First-principles data

At the PBE level, Hf₆Fe₇Ga₁₆ (No. 139) shows a ΔHf of -0.29 eV atom⁻¹. According to LDA, ZrWMnOs (No. 119) (remark: doubtful: it includes the strain energy of another functional's geometry) has a ΔHf of 0.01 eV atom⁻¹. According to PET-OMat-S (machine-learned potential), BaGa₂B₂ (No. 139) has a ΔHf of 0.28 eV atom⁻¹. At the MACE-MPA-0 (machine-learned potential) level, BaPbHf₂O₆ (No. 123) shows a ΔHf of -3.11 eV atom⁻¹. At the PBE+D3(BJ) level, Bi4SSe3I4 (Pm) shows a ΔHf of -0.60 eV atom⁻¹. According to LDA, cubic RbGeBr₃ (No. 221) has a ΔHf of -1.37 eV atom⁻¹. At the PBE+U level, LiLaMn₂F₈ (No. 97) shows a ΔHf of -3.44 eV atom⁻¹. According to SevenNet-l3i5 (machine-learned potential), Zn₃Al₂S₆ (No. 146) has a ΔHf of -0.93 eV atom⁻¹. At the PBE level, BaSrZr2O6 (Imm2) shows a ΔHf of -3.31 eV atom⁻¹. At the LDA level, MgZnSbI (No. 156) shows a ΔHf of -0.30 eV atom⁻¹. At the PBE level, ordered CoGe₀.₂₅Si₀.₇₅ (No. 4) (remark: doubtful: it includes the strain energy of another functional's geometry) shows a ΔHf of -0.37 eV atom⁻¹. According to r²SCAN+rVV10, ordered Hf₀.₂₅Zr₀.₂₅Ti₀.₅O₂ (No. 6) (remark: doubtful: it includes the strain energy of another functional's geometry) has a ΔHf of -3.59 eV atom⁻¹. At the PBEsol level, ordered Hf₀.₅Zr₀.₅N (No. 5) shows a ΔHf of -1.97 eV atom⁻¹. At the r²SCAN level, rhombohedral beta-CuCNS (remark: doubtful: it includes the strain energy of another functional's geometry) shows a ΔHf of 0.11 eV atom⁻¹. At the PBEsol level, Ag2BiPS4 (C2/m) shows a ΔHf of -0.09 eV atom⁻¹. According to RPBE, NbCo₂NiSi₂ (No. 31) (remark: doubtful: it includes the strain energy of another functional's geometry) has a ΔHf of -0.49 eV atom⁻¹. According to SevenNet-0 (machine-learned potential), ordered Sn₀.₅Si₀.₅O₂ (No. 4) has a ΔHf of -2.09 eV atom⁻¹. According to r²SCAN, Ge₃Pb₂C₃ (No. 156) (remark: doubtful: it includes the strain energy of another functional's geometry) has a ΔHf of 0.89 eV atom⁻¹. According to PBEsol, ordered MgS₀.₅Se₀.₅ (No. 156) has a ΔHf of -1.32 eV atom⁻¹. At the SevenNet-0 (machine-learned potential) level, Hf2Pd3AlCl2 (I-4m2) (remark: doubtful: it includes the strain energy of another functional's geometry) shows a ΔHf of -0.93 eV atom⁻¹. According to PET-OMAD-S (machine-learned potential), HfTa2C3 (Immm) has a ΔHf of -0.84 eV atom⁻¹. According to PBEsol, CsTlSn₂Cl₆ (No. 123) has a ΔHf of -1.22 eV atom⁻¹. According to PBEsol+D3(BJ), KAuF4 (I4/mcm) (remark: doubtful: it includes the strain energy of another functional's geometry) has a ΔHf of -1.68 eV atom⁻¹. According to RPBE, ZrSi₂CGe₂ (No. 156) (remark: doubtful: it includes the strain energy of another functional's geometry) has a ΔHf of 0.22 eV atom⁻¹.